First-principles data

Mo2NbTe2Se4 (P3m1, #156) was studied in r2SCAN+rVV10, where its magnetic polarization J equals 0.047 T and its spin polarization ratio at the Fermi level equals 19 %.